compound & space group & theory & mean Te-site bond distance (CN = 4) [angstrom] \\
\hline
monoclinic Cu4Ca2Te3Se & Cm & DFT-r2SCAN & 2.645 \\
monoclinic AlGaCu2Te2Se2 & C2 & DFT-r2SCAN & 2.583 \\
monoclinic ZnHgBe2Te4 & Cm & DFT-HSE06 & 2.605 \\